| Compound | Space group | Case | Theory | Remark | VBM depth below vacuum [eV] |
|---|---|---|---|---|---|
| BiSc3Se2Te4 | - | sheet | PBE+SOC | doubtful | 5.53 |
| zinc-blende ScN | F-43m | (110) facet, slab thickness = 6.8 Å | r²SCAN | - | 3.74 |